First-principles data

Within HSE06 hybrid DFT, CdZnSe₂ (space group R3m) (biaxially strained by -1% in the (0001) plane) is found to have a volume of 25.7 Å³/atom.
Rb2Li4PSb (space group Pmm2) was studied in DFT (PBEsol), where its bulk modulus equals 20 GPa.
SrGe₂S₃ (space group P3̄m1) was studied in DFT-LDA, where its elastic Debye temperature equals 380.0 K.
Within HSE06 hybrid DFT, antifluorite Mg2Ge (space group Fm-3m) is found to have a calculated band gap of 0.52 eV. As measured, Mg2Ge (Fm-3m) has a band gap of 0.54 eV (antifluorite, 298 K, indirect).